First-principles data

Calculations on the CNb2Si(1 1 0) surface (P4/mmm) (thickness t = 4.8 Å) with optB88-vdW yield a density of states within about 0.2 eV of the Fermi level of 0.533 states/eV per atom.

With LAK, we obtain for Cl2Mg (Pna21) (remark: doubtful) a hole mass (harmonic mean over directions) of 4.882 m_e.

Calculations on CaGa2Pb2Zr (Amm2) with PET-MAD-S 1.6 (machine-learned potential) yield a volume of 24.7 Å³ per atom.

With PBE, we obtain for the Al2AsGaN2(1 0 0) surface (P21) (thickness t = 15.5 Å) a surface energy of 0.77 J/m².

Calculations on a (0 1 0) slab of clinosafflorite (As2Co) (thickness t = 5.8 Å) with r2SCAN+rVV10 yield an electron affinity of 4.75 eV.

Calculations on Ba2STe (P4/mmm) with PBEsol yield a static permittivity of 26.4.

With r2SCAN, we obtain for Ge2SiSn (Cm) a calculated band gap of 0.34 eV.

With EAM (force field), we obtain for CoFeNiPt (Pmm2) a lowest optical phonon at the zone centre (negative if imaginary) of 72.68 cm⁻¹.

Calculations on a sheet of Ge2S3Sn2Te (Pm) (2-layer) with HSE06@PBE (remark: doubtful) yield an ionization potential of 4.73 eV.

Calculations on Sb substituting for S in a sheet of In2SeS (11.1% Sb) with PBEsol yield a net spin moment of the cell of 1 μB and a largest spin moment on one atom of 0.158 μB.

With HSE06@PBE, we obtain for the InKTe2(1 0 1) surface (I4/mcm) (thickness t = 8.5 Å) a calculated band gap of 2.06 eV.

With SevenNet-l3i5 (machine-learned potential), we obtain for the (10-10) surface of wurtzite MgO (P63mc) (5.7 Å film) a surface energy of 1.19 J/m². Experiment gives MgO (Fm-3m) a mean surface energy of 1 J/m² (298 K, in vacuum).

Calculations on the MgSe2Zn(10-10) surface (P63mc) (thickness t = 3.5 Å) with PBEsol yield a mean distance to the nearest neighbour of 2.395 Å, a distance between the film's outermost nuclei of 2.501 Å and a shortest distance between two atoms of 2.356 Å.

With PET-MAD-S 1.6 (machine-learned potential), we obtain for a neutral gallium vacancy (4-fold site) in AlAsGaN (P3m1) (vs. pure elements, 32 atoms/cell) a defect formation energy of 0.91 eV.

Calculations on a sheet of HfSe4Zr (C2/m) (1 ML) with PBEsol yield a calculated smallest direct gap of 0.355 eV.

Calculations on the CaO3Se(1 1 0) surface (Pnma) (thickness t = 7.8 Å) with PBE yield an ionization potential of 6.07 eV.